Computed values

| Crystal | Symmetry | Functional | Remark | net magnetization [μ_B/atom] |
|---|---|---|---|---|
| Sn2WTi | P-1, triclinic | r²SCAN | the magnetic order is undecided | 0.0 |